BaCu [Cmcm, No. 63]
functional: r2SCAN+rVV10
E_form: 0.0 eV/atom

Sc2GeTe4 [C2/m, No. 12]
functional: HSEsol
E_form: -1.0 eV/atom

GaAl2N3 [Cm]
functional: r²SCAN
E_form: -1.3 eV/atom

SmCo3B2 [P6/mmm, No. 191]
functional: GGA-PBEsol
E_form: -0.5 eV/atom

Cd2B2O5 [P-1, No. 2]
functional: HSE
E_form: -1.9 eV/atom

C-type Pm2O3
functional: r2SCAN+rVV10
E_form: -3.7 eV/atom

Ba2SrIr [Cmcm, No. 63]
functional: r2SCAN+rVV10
E_form: -0.1 eV/atom

AlSiCN [Pca21]
functional: HSE
E_form: -0.8 eV/atom

SrMg2Bi2 [P-3m1]
functional: r2SCAN+rVV10
E_form: -0.8 eV/atom

Ti6C5 [P-3m1]
functional: r²SCAN
E_form: -0.9 eV/atom

Er4Pb2C [I4/mmm, No. 139]
functional: r²SCAN
E_form: -0.8 eV/atom

RbCdInAs2 [P3m1, No. 156], no spin
functional: r2SCAN+rVV10
E_form: -0.5 eV/atom